Formula	System	Theory	Remark	Common logarithm of the transition-state theory (TST) rate per bond per second in 1 molar etchant at 80 °C
OH⁻-driven cleavage of the Ge-O linkage of Ge(OH)3-OH in water	3 further explicit waters, etchant at 1 mol/L, associative path	PBE0-D3(BJ)/SMD//B3LYP-D4	this method missed its lab check; the change with temperature is unreliable	6.9